Calculations on ordered Mg0.5Cd0.5GeAs2 (I-4, #82) with PET-OMat-S (machine-learned potential) yield a C44 of 33.62 GPa, a Poisson's ratio ν_H in the Hill approximation of 0.280, a longitudinal sound velocity v_l (polycrystalline) of 4.265 km s⁻¹, an isotropic aggregate V_S of 2.359 km s⁻¹ and a Debye temperature derived from elastic moduli of 264.3 K.
Calculations on BaPdInSn (R3m) with PET-OMat-S (machine-learned potential) yield a C44 of 20.46 GPa, a Poisson's ratio ν_H in the Hill approximation of 0.318, a longitudinal sound velocity v_l (polycrystalline) of 3.194 km s⁻¹, an isotropic aggregate V_S of 1.651 km s⁻¹ and a Debye temperature derived from elastic moduli of 176.8 K.
With MACE-MPA-0 (machine-learned potential), we obtain for SnMo4PN2 (P-6m2, #187) (remark: doubtful: it relaxed to a cell whose proportions differ from the given one's by over 8%) a C44 of 74.24 GPa, a Poisson's ratio ν_H in the Hill approximation of 0.325, a longitudinal sound velocity v_l (polycrystalline) of 4.956 km s⁻¹, an isotropic aggregate V_S of 2.526 km s⁻¹ and a Debye temperature derived from elastic moduli of 352.4 K.
With PET-OMAD-S (machine-learned potential), we obtain for AlRhRuTa (I-4m2, #119) a C44 of 114.5 GPa, a Poisson's ratio ν_H in the Hill approximation of 0.313, a longitudinal sound velocity v_l (polycrystalline) of 5.542 km s⁻¹, an isotropic aggregate V_S of 2.892 km s⁻¹ and a Debye temperature derived from elastic moduli of 395.4 K.
Calculations on NaHgSbSe4 (I-4) with MACE-MPA-0 (machine-learned potential) (remark: doubtful: it relaxed to a cell whose proportions differ from the given one's by over 8%) yield a C44 of 4.66 GPa, a Poisson's ratio ν_H in the Hill approximation of 0.352, a longitudinal sound velocity v_l (polycrystalline) of 1.908 km s⁻¹, an isotropic aggregate V_S of 0.913 km s⁻¹ and a Debye temperature derived from elastic moduli of 94.13 K.
Calculations on Y3NiAg2 (P4/mmm) with MACE-MPA-0 (machine-learned potential) yield a C44 of 25.48 GPa, a Poisson's ratio ν_H in the Hill approximation of 0.322, a longitudinal sound velocity v_l (polycrystalline) of 3.951 km s⁻¹, an isotropic aggregate V_S of 2.025 km s⁻¹ and a Debye temperature derived from elastic moduli of 238.3 K.
Calculations on CsInS2 (I4/mcm) with PET-OMAD-S (machine-learned potential) yield a C44 of 9.03 GPa, a Poisson's ratio ν_H in the Hill approximation of 0.260, a longitudinal sound velocity v_l (polycrystalline) of 2.967 km s⁻¹, an isotropic aggregate V_S of 1.691 km s⁻¹ and a Debye temperature derived from elastic moduli of 181.8 K.
With MACE-MPA-0 (machine-learned potential), we obtain for SnCuPd2 (I4/mmm, #139) a C44 of 61.80 GPa, a Poisson's ratio ν_H in the Hill approximation of 0.353, a longitudinal sound velocity v_l (polycrystalline) of 4.218 km s⁻¹, an isotropic aggregate V_S of 2.012 km s⁻¹ and a Debye temperature derived from elastic moduli of 269.3 K.
With PET-OMat-S (machine-learned potential), we obtain for LiNaKP (R3m, #160) a C44 of 5.85 GPa, a Poisson's ratio ν_H in the Hill approximation of 0.240, a longitudinal sound velocity v_l (polycrystalline) of 4.490 km s⁻¹, an isotropic aggregate V_S of 2.626 km s⁻¹ and a Debye temperature derived from elastic moduli of 289.8 K.
Calculations on ordered ZnSe0.75Te0.25 (I-42m, #121) with Stillinger-Weber (force field) yield a C44 of 38.90 GPa, a Poisson's ratio ν_H in the Hill approximation of 0.302, a longitudinal sound velocity v_l (polycrystalline) of 4.660 km s⁻¹, an isotropic aggregate V_S of 2.483 km s⁻¹ and a Debye temperature derived from elastic moduli of 285.1 K.
Calculations on B6P2AsSb3 (P3m1, #156) with GGA-PBEsol yield a C44 of 87.33 GPa, a Poisson's ratio ν_H in the Hill approximation of 0.181, an empirical-model Hv of 15.35 GPa, a longitudinal sound velocity v_l (polycrystalline) of 7.052 km s⁻¹, an isotropic aggregate V_S of 4.401 km s⁻¹ and a Debye temperature derived from elastic moduli of 586.0 K.
Calculations on CaAg5Ga (I-4m2) with PET-OMAD-S (machine-learned potential) yield a C44 of 18.37 GPa, a Poisson's ratio ν_H in the Hill approximation of 0.365, a longitudinal sound velocity v_l (polycrystalline) of 3.686 km s⁻¹, an isotropic aggregate V_S of 1.699 km s⁻¹ and a Debye temperature derived from elastic moduli of 215.7 K.
With MACE-MPA-0 (machine-learned potential), we obtain for AlZnZr2 (P4/mmm, #123) a C44 of 77.51 GPa, a Poisson's ratio ν_H in the Hill approximation of 0.297, a longitudinal sound velocity v_l (polycrystalline) of 5.243 km s⁻¹, an isotropic aggregate V_S of 2.817 km s⁻¹ and a Debye temperature derived from elastic moduli of 350.8 K.
Calculations on Mo3TaW2 (P4mm, #99) with PET-OMat-S (machine-learned potential) yield a C44 of 98.50 GPa, a Poisson's ratio ν_H in the Hill approximation of 0.310, a longitudinal sound velocity v_l (polycrystalline) of 5.338 km s⁻¹, an isotropic aggregate V_S of 2.800 km s⁻¹ and a Debye temperature derived from elastic moduli of 368.0 K.
With MACE-MPA-0 (machine-learned potential), we obtain for ZrCdAg2O4 (I-4, #82) a C44 of 3.69 GPa, a Poisson's ratio ν_H in the Hill approximation of 0.476, a longitudinal sound velocity v_l (polycrystalline) of 3.451 km s⁻¹, an isotropic aggregate V_S of 0.738 km s⁻¹ and a Debye temperature derived from elastic moduli of 97.10 K.
With PET-OMAD-S (machine-learned potential), we obtain for VCu2AgSe4 (P-42m, #111) a C44 of 10.91 GPa, a Poisson's ratio ν_H in the Hill approximation of 0.286, a longitudinal sound velocity v_l (polycrystalline) of 3.147 km s⁻¹, an isotropic aggregate V_S of 1.723 km s⁻¹ and a Debye temperature derived from elastic moduli of 201.3 K.
Calculations on Mg5BaP4 (P-3m1, #164) with SevenNet-0+D3(BJ) (machine-learned potential) yield a C44 of 33.98 GPa, a Poisson's ratio ν_H in the Hill approximation of 0.302, a longitudinal sound velocity v_l (polycrystalline) of 5.831 km s⁻¹, an isotropic aggregate V_S of 3.105 km s⁻¹ and a Debye temperature derived from elastic moduli of 371.2 K.
Calculations on Pr2Sn2O5S2 (I4/mmm) with MACE-MPA-0 (machine-learned potential) yield a C44 of 38.68 GPa, a Poisson's ratio ν_H in the Hill approximation of 0.307, a longitudinal sound velocity v_l (polycrystalline) of 5.705 km s⁻¹, an isotropic aggregate V_S of 3.009 km s⁻¹ and a Debye temperature derived from elastic moduli of 383.9 K.
With MACE-MPA-0 (machine-learned potential), we obtain for Cu2LiSr (R-3m, #166) a C44 of 11.95 GPa, a Poisson's ratio ν_H in the Hill approximation of 0.269, a longitudinal sound velocity v_l (polycrystalline) of 3.592 km s⁻¹, an isotropic aggregate V_S of 2.020 km s⁻¹ and a Debye temperature derived from elastic moduli of 238.9 K.
With PET-OMat-S (machine-learned potential), we obtain for MgY2SiO6 (R-3) a C44 of 68.38 GPa, a Poisson's ratio ν_H in the Hill approximation of 0.279, a longitudinal sound velocity v_l (polycrystalline) of 7.168 km s⁻¹, an isotropic aggregate V_S of 3.970 km s⁻¹ and a Debye temperature derived from elastic moduli of 600.0 K.
With PET-MAD-S 1.6 (machine-learned potential), we obtain for Mg2SrAsP (P-3m1, #164) (2:2 superlattice) a C44 of 44.31 GPa, a Poisson's ratio ν_H in the Hill approximation of 0.176, a longitudinal sound velocity v_l (polycrystalline) of 5.633 km s⁻¹, an isotropic aggregate V_S of 3.532 km s⁻¹ and a Debye temperature derived from elastic moduli of 400.7 K.
With PET-OMat-S (machine-learned potential), we obtain for YSc2S3 (P-3m1) a C44 of 68.47 GPa, a Poisson's ratio ν_H in the Hill approximation of 0.325, a longitudinal sound velocity v_l (polycrystalline) of 6.035 km s⁻¹, an isotropic aggregate V_S of 3.073 km s⁻¹ and a Debye temperature derived from elastic moduli of 384.9 K.
Calculations on K2TeO4 (I4/mmm) with PET-OMat-S (machine-learned potential) yield a C44 of 19.48 GPa, a Poisson's ratio ν_H in the Hill approximation of 0.241, a longitudinal sound velocity v_l (polycrystalline) of 5.227 km s⁻¹, an isotropic aggregate V_S of 3.054 km s⁻¹ and a Debye temperature derived from elastic moduli of 403.3 K.
With PET-OMAD-S (machine-learned potential), we obtain for AlRh2Nb (P4/mmm, #123) a C44 of 111.9 GPa, a Poisson's ratio ν_H in the Hill approximation of 0.295, a longitudinal sound velocity v_l (polycrystalline) of 5.934 km s⁻¹, an isotropic aggregate V_S of 3.200 km s⁻¹ and a Debye temperature derived from elastic moduli of 438.7 K.
With PET-OMAD-S (machine-learned potential), we obtain for ZrScN (P-6m2, #187) a C44 of 33.01 GPa, a Poisson's ratio ν_H in the Hill approximation of 0.277, a longitudinal sound velocity v_l (polycrystalline) of 6.098 km s⁻¹, an isotropic aggregate V_S of 3.385 km s⁻¹ and a Debye temperature derived from elastic moduli of 450.1 K.
Calculations on LiCuPt2 (Fm-3m, #225) with HSEsol yield a C44 of 102.4 GPa and a Poisson's ratio ν_H in the Hill approximation of 0.388.
With vdW-DF2, we obtain for InCoFeTi (F-43m, #216) a C44 of 73.77 GPa, a Poisson's ratio ν_H in the Hill approximation of 0.288, a longitudinal sound velocity v_l (polycrystalline) of 5.534 km s⁻¹, an isotropic aggregate V_S of 3.021 km s⁻¹ and a Debye temperature derived from elastic moduli of 408.9 K.
With PET-MAD-S 1.6+D3(BJ) (machine-learned potential), we obtain for MgCd4Hg3Se8 (P3m1) a C44 of 12.97 GPa, a Poisson's ratio ν_H in the Hill approximation of 0.362, a longitudinal sound velocity v_l (polycrystalline) of 3.347 km s⁻¹, an isotropic aggregate V_S of 1.557 km s⁻¹ and a Debye temperature derived from elastic moduli of 171.1 K.
With GGA-PBEsol, we obtain for ordered HgS0.8Se0.2 (I-4, #82) a C44 of 23.72 GPa, a Poisson's ratio ν_H in the Hill approximation of 0.378, a longitudinal sound velocity v_l (polycrystalline) of 3.196 km s⁻¹, an isotropic aggregate V_S of 1.413 km s⁻¹ and a Debye temperature derived from elastic moduli of 160.3 K.
With r²SCAN, we obtain for chalcopyrite AlCuSe2 a C44 of 43.12 GPa, a maximum phonon frequency at Γ (simulation cell) of 368.4 cm-1, a Poisson's ratio ν_H in the Hill approximation of 0.309, a longitudinal sound velocity v_l (polycrystalline) of 4.881 km s⁻¹, an isotropic aggregate V_S of 2.567 km s⁻¹ and a Debye temperature derived from elastic moduli of 306.9 K.
Calculations on InPdAu2 (I4/mmm, #139) with PET-OMat-S (machine-learned potential) yield a C44 of 21.72 GPa and a Poisson's ratio ν_H in the Hill approximation of 0.415.
With SevenNet-0 (machine-learned potential), we obtain for CuAgSr2As2 (P-6m2, #187) a C44 of 19.34 GPa, a Poisson's ratio ν_H in the Hill approximation of 0.325, a longitudinal sound velocity v_l (polycrystalline) of 3.762 km s⁻¹, an isotropic aggregate V_S of 1.916 km s⁻¹ and a Debye temperature derived from elastic moduli of 220.7 K.